DFT results

Task: estimate the ωB97M-V/SMD//B3LYP-D4 with no outer waters result for aqueous [Cu(OH)2]⁻ (linear, singlet).
Answer: intrinsic atomic orbital charge on Cu 0.65 e, mean intrinsic atomic orbital charge per hydroxide ligand -0.83 e and intrinsic atomic orbital charge on the most positive H 0.367 e

Task: estimate the B2GP-PLYP-D3(BJ)//ωB97X-D3(BJ) result for electron-impact dissociative attachment of InBr2I gas forming InBr2 and I⁻ (remark: not checked against measurements).
Answer: thermochemical threshold energy at 0 K -0.31 eV

Task: estimate the r²SCAN on r²SCAN+rVV10 geometries result for a Cl atom (bonded to Al) of intact adsorbed AlCl3 on pristine ruthenium (0001) substrate (0.99 nm⁻² coverage) (remark: at best metastable, as a reacted form is lower).
Answer: Bader charge of Cl (ground state) -0.80 e, Bader charge of Cl (with the core hole, counting its charge) -0.04 e and adsorbate's gain of Bader electrons with the core hole (which overstates the charge transfer) 0.57

Q: What does HSE06 on r²SCAN geometries give for an O atom (bonded to 4 In; 3.05 Å from the defect) at an O vacancy (charge +2; the missing O was bonded to 3 In; nearest metals In at 2.5 Å, In at 2.9 Å, In at 3.2 Å, In at 3.6 Å and In at 3.8 Å) in amorphous In2O3 (a-In2O3) (remark: such values missed their lab check; a learned potential made the glass; includes a lasting rearrangement of the glass)?
A: The quadrupole coupling C_Q of ¹⁷O is 2.82 MHz.

Task: estimate the DFT-HSE06 result for an O vacancy with added H near the interface of Si4O5N2 on Si(001) (0.3 Å into the amorphous Si4O5N2 from interface 1) (remark: one site in one model; not checked against measurements).
Answer: passivation reaction energy (negative if exothermic) exchanging atoms with H2 molecules (Fermi level at mid-gap of Si) 0.28 eV

Task: estimate the harmonic transition-state theory on RPBE//rev-vdW-DF2 result for the reaction CHC* → CH* + C* on Pt(111).
Answer: log10 of the forward rate constant in s⁻¹ (200 °C) 3.9, log10 of the forward rate constant in s⁻¹ (300 °C) 5.3, log10 of the forward rate constant in s⁻¹ (400 °C) 6.4 and log10 of the backward rate constant in s⁻¹ (300 °C, per site at unit coverages) -1.5

Task: estimate the r²SCAN+rVV10 result for tetragonal (P42/nmc) HfO2 with Al on 6.25% of the cation sites and V on 6.25% of the cation sites (stress-free, one quasi-random Hf28Al2V2O64 cell) (remark: not checked against measurements; the tetragonal cell is distorted, and is tetragonal only on average).
Answer: shortest edge of the pseudocubic cell 5.028 Å, middle edge of the pseudocubic cell 5.047 Å and longest edge of the pseudocubic cell 5.183 Å

Q: What does HSE06 on r²SCAN geometries give for an O atom (bonded to 3 In and 1 Zn at 1.99 to 2.27 Å) in amorphous oxide with a metal composition of In:Ga:Zn = 3:2:1 (quenched sample no. 2, free of defects) (remark: such values missed their lab check; a learned potential made the glass)?
A: The quadrupole coupling C_Q of ¹⁷O is 1.86 MHz.

Q: What does DFT-r2SCAN give for orthorhombic nickel monosilicide (Pnma) (isostructural with MnP, b axis shortest and c longest, compressed in the [010] direction and otherwise free to deform)?
A: The transverse strain (along [100], at 0.8% compressive strain) is 0.3 %, the transverse strain (along [100], at 2% compressive strain) is 0.9 %, the transverse strain (along [100], at 3% compressive strain) is 1.4 %, the transverse strain (along [100], at 4% compressive strain) is 1.9 %, the transverse strain (along [100], at 4.5% compressive strain) is 2.2 % and the transverse strain (along [100], at 5% compressive strain) is 2.6 %.

Task: estimate the transition-state theory on r²SCAN+rVV10 (no better than guessing on published processes) result for the initial uptake of tetrakis(ethylmethylamido)hafnium after the inhibitor pyridine (100 Pa; a full layer wherever it stays) on bare Cu(111) versus amorphous SiO2 with 4.1 OH per nm² (precursor at 10 Pa) (remark: this method missed its lab check on sticking probabilities; first steps on ideal surfaces, not a film's selectivity; one patch of a glass that a learned potential made; the slab has a lower form; this approach missed its lab check on selectivity; uptake on Cu(111) is rough; uptake on SiO2 may be too high).
Answer: log10 of the uptake rate on Cu(111) over that on SiO2 (150 °C) -30.4, log10 of the uptake rate on Cu(111) over that on SiO2 (250 °C) -26.2 and log10 of the uptake rate on Cu(111) over that on SiO2 (350 °C) 0.0

Task: estimate the HSE06 on r²SCAN+rVV10 geometries result for a 3-layer stack of MoSi2N4 in AbBcBbA CaAbAaC AcCbCcA stacking (sites labeled bottom to top, uppercase for anions and lowercase for cations) (remark: not checked against measurements).
Answer: share of the conduction band minimum on layer 2 from the bottom 0.00 % and share of the conduction band minimum on layer 3 from the bottom 0.00 %

Task: estimate the PBE0-D3(BJ) result for the gas-phase reaction SiH3(NHEt) → SiH3(NH2) + C2H4 (remark: not checked against measurements).
Answer: activation enthalpy at 298 K (one step) 288.2 kJ/mol and activation entropy at 298 K and 1 bar (one step) -4 J/(mol K)